Simulation summary

the reaction CH2C(OH)CHCO* → CH2C(O)CHCO* + H* on Ru(0001) by RPBE//rev-vdW-DF2 → activation barrier relative to the adsorbed reactant 0.50 eV, transition-state level on the energy profile, with the gas-phase reactant as zero -1.24 eV
the reaction SiH2F2* → SiH2F* + F* on Mo(111) by RPBE//rev-vdW-DF2 (remark: it probably has a faster way to split) → activation barrier relative to the adsorbed reactant 0.17 eV, transition-state level on the energy profile, with the gas-phase reactant as zero -0.69 eV
elementary step Rh(CH3NC(CH3)NCH2)(CO)2* → Rh(CO)2* + CH3NC(CH3)NCH2* over the Rh(111) slab by RPBE//rev-vdW-DF2 (remark: a bond is so stretched that an adsorbate may be little more than its pieces; a ligand is bound by another atom than usual; the top lies below the separated reactants or products) → activation barrier relative to the adsorbed reactant -0.15 eV